Simulation summary

1. Hg2Mg2SeTe3 (#8): TASK conduction-band effective mass 0.18 m₀
2. Ba3Cl3P (#221): PET-OMat-S (machine-learned potential) (remark: without LO-TO splitting) highest phonon wavenumber at q = 0 (without LO–TO splitting) 163 cm⁻¹
3. OPScZn (#166): PBEsol (remark: doubtful) average electronic part of the relative permittivity 10.74, static refractive index n(0) averaged over directions 3.277
4. ordered YP0.75Sb0.25 (#65): PET-OMat-S (machine-learned potential) E_form -1.5 eV/atom